First-principles data

crystal	symmetry	functional	result
NaUN₂	P6₃/mmc	DFT-r2SCAN	cell volume per atom 15 A^3/atom
Cr₃MoS₆	R3̄	DFT-r2SCAN	maximum local magnetic moment 2.78 Bohr magnetons; saturation magnetization 0.00 T; energy change from FM to the most stable non-FM ordering -87 meV per magnetic atom